{"formula": "amorphous InGaZnO4 of low density (4.75 g/cm³)", "case": "O atom (bonded to 2 In and 1 Ga; 3.63 Å from the defect) at an O vacancy (charge +2; the missing O was bonded to 2 In and 1 Zn; nearest metals In at 2.5 Å, Zn at 2.6 Å, In at 2.7 Å, Ga at 3.3 Å and Ga at 3.6 Å)", "xc": "r²SCAN", "remark": "not checked against measurements; a learned potential made the glass; the structure isn't a minimum in HSE06; includes a lasting rearrangement of the glass; without the cell's charged background, about 0.2 eV higher per unit of positive charge; with the core hole its sign may differ", "O 1s XPS binding energy shift (initial-state approximation) referenced to the mean of all O sites in the defect-free film [eV]": -0.33, "initial-state O 1s core-level binding energy shift relative to the same atom in the defect-free structure [eV]": 0.01}